crystal & symmetry & system & method & remark & result \\
\hline
ordered Hf$_{0.5}$Zr$_{0.5}$O$_2$ & Pc, #7 & La$_{\mathrm{Hf}}$–Y$_{\mathrm{Zr}}$ complex, polar orthorhombic phase, Hf and Zr in alternate (001) planes, charge -1, spin 1/2, about C1 symmetry, nucleus: O with 2 Hf at 2.05 to 2.12 Å and 1 Zr at 2.17 Å, 2.71 Å from the atom with the most spin & DD-PBE0 on HSE06 geometries & this charge is never the stable one; the defect's images may have set the spin's place & ¹⁷O Fermi contact term -4.98 MHz; ¹⁷O dipolar hyperfine coupling T (A∥ = a$_{iso}$ + 2T) -6.21 MHz; ¹⁷O NQCC 1.03 MHz; site spin magnetisation (Voronoi-cell integration) 0.035 electrons \\
α-Al$_2$O$_3$ & R-3c, #167 & point defect Ag$_{\mathrm{Al}}$, charge -1, spin 1/2, about C1 symmetry, nucleus: O with 3 Al at 1.79 to 1.91 Å and 1 Ag at 2.08 Å, 2.08 Å from the atom with the most spin & PBEsol on HSE06 geometries & - & ¹⁷O Fermi contact term -15.0 MHz; ¹⁷O dipolar hyperfine coupling T (A∥ = a$_{iso}$ + 2T) -11.5 MHz; ¹⁷O NQCC 1.75 MHz; site spin magnetisation (Voronoi-cell integration) 0.066 electrons \\
monoclinic HfO$_2$ & - & vanadium incorporated on the Hf sublattice, charge -1, spin 1, about C1 symmetry, nucleus: O with 3 Hf at 2.12 to 2.22 Å and 1 V at 2.15 Å, 2.15 Å from the atom with the most spin & r2SCAN on HSE06 geometries & in a test radical the isotropic part was over 25% off the all-electron value & ¹⁷O Fermi contact term 0.45 MHz; ¹⁷O dipolar hyperfine coupling T (A∥ = a$_{iso}$ + 2T) -1.28 MHz \\
monoclinic ZrO2 & P21/c & Cl on O's site next to interstitial F, charge -1, spin 1/2, on the O site with 3 Zr at a mean 2.09 Å, about C1 symmetry, nucleus: O with 4 Zr at 2.12 to 2.27 Å, 2.12 Å from the atom with the most spin & PBEsol on HSE06 geometries & - & ¹⁷O Fermi contact term 2.02 MHz; ¹⁷O dipolar hyperfine coupling T (A∥ = a$_{iso}$ + 2T) -5.48 MHz; ¹⁷O NQCC -0.40 MHz; site spin magnetisation (Voronoi-cell integration) 0.059 electrons \\